First-principles data

According to r2SCAN+U, ThNp2F11 [Ibam] has an average volume per atom of 18.3 A^3/atom.

At the r2SCAN+rVV10 level, C2H5N11O2 [P-1] shows an E_f of 0.08 eV per atom.

At the r2SCAN + SOC level, LaYCo10 [Pmmm] shows a MCA constant of 1.57 MJ/m³, a magneto-crystalline anisotropy energy E_MCA of 0.17 meV per magnetic atom, a magnetic anisotropy field H_K of 3.7 T, a magnetic hardness parameter κ of 1.32, a theoretical maximum energy product of 226 kJ/m³ and a spin part of the magnetisation of 1.07 T.

At the r²SCAN level, Cu3SeS2 [Cmcm] shows a 400–700 nm absorption cross section per volume of a sphere in water in the small-particle limit of 13 μm²/μm³ and a 700–1350 nm absorption cross section per volume of a sphere in water in the small-particle limit of 22 μm²/μm³.

At the HSE level, C6H4B2Cl6N2Se [C2/c] shows a calculated minimum direct band gap of 2.61 eV and a calculated band-gap energy (incl. SOC) of 2.60 eV.

At the r²SCAN level, ScTiSnC [P6_3mc] shows an electric field gradient (EFG) V_zz at scandium nuclei of 1.54 ×10²¹ V/m², a Sc quadrupolar asymmetry parameter η_Q of 0.00, a magnitude of e²qQ/h at the Sc site of 8.19 MHz, a highest pure quadrupole resonance frequency of scandium of 1.76 MHz, an electric field gradient (EFG) V_zz at titanium nuclei of 1.61 ×10²¹ V/m² and a Ti quadrupolar asymmetry parameter η_Q of 0.00.

At the r²SCAN level, MgIn5Sn4 [P4/mmm] shows a ⟨V_Bader⟩(Mg) of 9.2 Å³, a ⟨V_Bader⟩(In) of 27.2 Å³ and a ⟨V_Bader⟩(Sn) of 29.3 Å³.

According to r2SCAN+rVV10, C9H6O3W [P21/m] has a n(O 2p) per atom summed over filled states of 4.5 and an occupied O 2p band centre relative to the VBM of -5.82 eV.